First-principles data

1. CaAlCrO4(001) surface (space group P21/m, no. 11): DFT (r2SCAN) surface energy 1.26 J/m2
2. RaNbO3 (space group P63/mmc): r2SCAN+rVV10 shear modulus 68 GPa, Young's modulus 175 GPa
3. Nb2S3 (space group P-31m, no. 162): DFT (PBEsol) net moment 0.00 μB/atom
4. W2Se3S (space group Cm), (001) surface: DFT (r2SCAN) surface energy 0.04 J/m2
5. Hf4Sn2N3 (space group P-6m2, no. 187): DFT (r2SCAN) volume 15.6 Å³/atom
6. Li3Ga4AsTe6 (space group R3, no. 146): hybrid DFT (HSE06) calculated least direct gap 1.84 eV, calculated band gap with spin-orbit coupling 1.55 eV
7. AgAsS2 (space group P-1, no. 2), spin-paired calculation: r2SCAN+rVV10 calculated band gap 1.42 eV; vs experiment: AgAsS2 (phase not stated): band gap = 2.08 eV (295 K, indirect, polarization perpendicular to crystal axis, indirect absorption edge)
8. Ba2BS6 (space group P21/c, no. 14): r2SCAN+rVV10 density 3.51 g/cm³, energy above competing phases 6 meV/atom, cohesive energy 4.57 eV/atom